{"compound": "Al2O3: α-Al2O3 with 1 C, 1 Mg and 2 H added, and 2 Al removed, in charge state +2, structure 8ee894", "method": "DFT-r2SCAN", "energy relative to the initial configuration [eV]": -8.69}
{"compound": "AlN: AlN with 5 N added, in charge state +2, structure 628b85", "method": "PBEsol", "energy relative to the initial configuration [eV]": -0.10}
{"compound": "HfO2: polar orthorhombic HfO2 with 1 N, 1 Ti and 1 H added, and 1 Hf and 2 O removed, in charge state +2, structure b661fc", "method": "DFT-r2SCAN", "energy relative to the initial configuration [eV]": -1.29}
{"compound": "Si: the Si(001) surface with 1 B and 3 Ge added, and 1 Si removed, structure e29851", "method": "PBEsol", "energy relative to the initial configuration [eV]": -0.83}
{"compound": "Cu: the Cu(111) surface with 2 Cu and 1 Si added, structure 9b965e", "method": "PBEsol", "energy relative to the initial configuration [eV]": -0.51}
{"compound": "GaN: GaN with 1 Al and 2 H added, and 1 Ga removed, in charge state +2, structure 63a261", "method": "PBEsol", "energy relative to the initial configuration [eV]": -0.16}
{"compound": "SiO2: α-quartz with 1 N and 2 H added, and 1 O removed, structure 297c20", "method": "PBEsol", "energy relative to the initial configuration [eV]": -0.83}
{"compound": "SiC: 4H-SiC with 2 Al and 1 C added, and 3 Si removed, in charge state −2, structure 6a46aa", "method": "DFT-r2SCAN", "energy relative to the initial configuration [eV]": -0.04}
{"compound": "In2O3: In2O3 with 2 F and 1 H added, in charge state −1, structure f12803", "method": "PBEsol", "energy relative to the initial configuration [eV]": 0.06}
{"compound": "C: diamond with 4 H added, in charge state −1, structure 6195a1", "method": "PBEsol", "energy relative to the initial configuration [eV]": -1.67}
{"compound": "InP(110) surface after addition of 2 O and 4 H and removal of 1 P (configuration 776035)", "method": "DFT-r2SCAN", "energy relative to the initial configuration [eV]": -0.32}
{"compound": "TiN: the TiN(001) surface with 1 Cl, 1 O and 1 H added, and 1 Ti removed, structure fdc45f", "method": "PBEsol", "energy relative to the initial configuration [eV]": 0.07}
{"compound": "Ge: germanium with 1 B and 1 N added, and 3 Ge removed, in charge state −1, structure c3bbf3", "method": "PBEsol", "energy relative to the initial configuration [eV]": -0.19}
{"compound": "MoS2: monolayer MoS2 with 1 Cl and 1 H added, and 1 S removed, structure 0c5a34", "method": "PBEsol", "energy relative to the initial configuration [eV]": -0.29}
{"compound": "ML hexagonal BN structure no. 169026 (atoms added: 2 C and 1 Si, atoms removed: 1 B and 1 N)", "method": "PBEsol", "energy relative to the initial configuration [eV]": -1.94}
{"compound": "GaAs: GaAs with 1 B and 2 H added, and 1 Ga removed, in charge state −2, structure 62e543", "method": "PBEsol", "energy relative to the initial configuration [eV]": 0.26}
{"compound": "ZrO2: monoclinic ZrO2 with 1 Nb added, and 1 O and 1 Zr removed, in charge state +1, structure 6c28d2", "method": "DFT-r2SCAN", "energy relative to the initial configuration [eV]": -0.56}
{"compound": "MoSe2: monolayer MoSe2 with 3 H added and 2 Se removed, structure b307d4", "method": "PBEsol", "energy relative to the initial configuration [eV]": 0.65}